First-principles data

Crystal, Space group, Theory, Mean atomic volume [Å³/atom]
In2Ga3As5, "Imm2, no. 44", r2SCAN meta-GGA, 24.9
MnPt4Cu3, "Pmmm, no. 47", GGA-PBEsol, 13.4
C6H12N2S4, P-1, HSE06+D3(BJ), 10.6
Al7As4Sb3, "R3, no. 146", MACE-MPA-0 (machine-learned potential), 25.8